DFT results

* monoclinic Tl4TiS4 (thallium titanium sulfide) [P2_1/c]: r2SCAN+rVV10 hole effective mass along the b axis 2.1 mₑ, hole effective mass at 7 degrees from the direction perpendicular to the bc plane 2.9 mₑ, effective mass of holes at 7° to the c-axis 7.3 mₑ